Simulation summary

When an O atom (in C8H20N2OTa; bonded to H and Ta; accepting an H bond from O) of the adsorbed product of the step O-Ta(NtBu)(NEt2)2* + H2O → O-Ta(NtBu)(NEt2)(OH)* + HNEt2 (earlier: Ta(NtBu)(NEt2)3 binds at O-H and loses NEt2 as HNEt2) on hydroxyl-terminated hexagonal La<sub>2</sub>O<sub>3</sub>(0001) with a surface OH density of 10.0 nm⁻² (surface coverage 0.83 nm⁻²) is calculated with r²SCAN ΔSCF on r²SCAN+rVV10 geometries (remark: not checked against measurements; one of several forms of this termination; the surface is metastable, as it has a lower form; the product may have lower forms; a little less sure, as it converged slowly), the oxygen 1s core-electron binding energy shift (ΔCEBE) from O bonded to 2 H in gaseous H<sub>2</sub>O is -4.54 eV and the final-state component ΔE<sub>final</sub> of the O 1s shift from O bonded to 2 H in H<sub>2</sub>O gas is -3.20 eV. When the surface reaction Al(CH3)2Cl(ads) + RuCl2(CO)3(ads) → Al(CH3)2Cl2(ads) + RuCl(CO)3(ads) on Al/Ru-terminated RuAl(110) is calculated with harmonic transition-state theory on r²SCAN+rVV10//rev-vdW-DF2 (remark: the same calculation in rev-vdW-DF2 missed its lab check on barriers; a bond is so stretched that an adsorbate may be little more than its pieces; only an estimate, as no saddle converged; the slab's lower magnetic state isn't used; further bonds break past the saddle), the common logarithm of the rate constant of the back reaction in s⁻¹ per site, at 300 °C and unit coverages is 9.6. We ran r2SCAN meta-GGA on yttrium diffusion by exchange with a vacancy in hexagonal VN (vanadium nitride) (space group P-6m2) (on the V sublattice, in a pair with one V vacancy) (remark: not checked against measurements; a structure wasn't relaxed in its final electronic state) and found that its solute–vacancy binding enthalpy at 0 K (positive when the pair is bound) is 1.33 eV. When a shorted capacitor of polar (Pca21) Hf0.5Zr0.5O2 (001) between O-ended IrO2(100) electrodes (8 cation planes thick, ordered alloy, rutile IrO2 strained to fit the film, abrupt single-domain model, polarization counted from cubic fluorite, with 1/2 O added and 1/2 H added for each outermost cation at its top interface, polarized toward the top interface, planes counted from the interface that the polarization points away from) is calculated with r²SCAN+rVV10 (remark: not checked against measurements), the PDOS of cation plane 7 at the Fermi level is 0.0015 per eV per cation and the PDOS of cation plane 8 at the Fermi level is 0.028 per eV per cation. We ran RPBE//rev-vdW-DF2 on SiH<sub>2</sub>Cl<sub>2</sub> adsorbed on (112)-oriented, Si-terminated tetragonal WSi<sub>2</sub> after prior adsorption of 14.5 F atoms/nm² (supercell area of 1.24 nm²) (remark: the same calculation in rev-vdW-DF2 missed its lab check on clean surfaces; the surface itself rearranges; the layer rearranges into a lower form than its reference; the layer has a lower arrangement that the search missed; may include a further rebuilding of the surface) and found that its adsorption energy E<sub>ads</sub> (negative = bound) is 0.25 eV and its coverage-induced change in adsorption energy from the clean surface (positive if weaker) is 0.07 eV. We ran r2SCAN meta-GGA on a scandium-on-hafnium substitution (ScHf) in orthorhombic HfO<sub>2</sub> (hafnium oxide) (space group Pca2<sub>1</sub>) (total magnetization (μB): 2 for q = +1, 1 for q = 0) (remark: the same atoms are lower as another defect; one charge would lose its carrier to a band; such values missed their lab check) and found that its effective vibrational energy ħΩ of the charge +1 state along the +1/0 configuration coordinate is 20 meV, its Franck–Condon energy E<sub>FC</sub> in final charge state 0, from the ground-state geometry of initial charge state +1 is 0.79 eV, its mean number of phonons emitted (Huang–Rhys factor) on relaxing in charge state 0 from the charge +1 geometry is 21, its effective vibrational energy ħΩ of the charge 0 state along the +1/0 configuration coordinate is 29 meV and its luminescence band width at 0 K for capture of an electron by the defect with charge +1 is 0.43 eV. When Fe on Zr's site in monoclinic ZrO2 (space group P21/c) (net spin 5 μB at charge -1 and 4 μB at charge -2) is calculated with HISS (remark: the host also self-traps holes; such values missed their lab check), the PL FWHM (0 K, hole capture, initial charge -2) is 0.58 eV. When the reaction Al(CH3CH(CH2)CH3)3* → Al(CH3CH(CH2)CH3)2* + CH3CH(CH2)CH3* on Al/Cu-terminated η2-CuAl(001) (axes b < c < a) is calculated with rev-vdW-DF2 (remark: this method puts whole depositions too far uphill; a pose with a barely broken bond is lower), the reaction energy E<sub>rxn</sub>, non-interacting separate adsorbates is -0.54 eV.